Simulation summary

ωB97M-V//r2SCAN+rVV10 with a CCSD(T) cluster correction gives the reaction O-VO(OiPr)2* + H → O-VO(OiPr)* + iPrOH (ligand's removal by a hydrogen atom; following O-H* + VO(OiPr)3 → O-VO(OiPr)2* + iPrOH; the grafted V is bonded to one O of the surface) on α-cristobalite SiO2(101) with 4.9 single silanols per nm² (1.63 nm² cell) (remark: not checked against measurements) a desorption energy of the gaseous product of 1.26 eV.

RPBE//r2SCAN+rVV10 gives the reaction O-H* + SiH(NMe2)3 → O-SiH(NMe2)2* + HNMe2 (first ligand exchange) on hydroxylated monoclinic HfO2(-111), with 2.3 terminal OH and 2.3 bridging OH per nm² (1.31 nm² cell) (remark: not checked against measurements; includes a rearrangement after desorption; other bonds change too; the by-product is still bonded) a desorption energy of the gaseous product of -1.59 eV.

RPBE//r2SCAN+rVV10 predicts that the etch step *AlF + *F → AlF2(g) (the Al is an adatom, and takes F from the terrace) on Al(111) with 8.2 F/nm² on the terrace (periodic surface cell, 1.10 nm² in area) (remark: not checked against measurements; includes a rearrangement of the surface; other bonds change too; the open-shell product is less sure) has a desorption energy of the gaseous product of 2.16 eV.

r2SCAN+rVV10 predicts that the reaction N-H* + AlH3(NEtMe2) → N-AlH2(NEtMe2)* + H2 (first ligand exchange) on β-Si3N4(0001) slab with 6.0 NH2 and 6.0 NH surface sites per nm² (simulation box cross-sectional area: 1.50 nm2) (remark: not checked against measurements; includes a rearrangement after desorption) has a desorption energy of the gaseous product of -0.25 eV.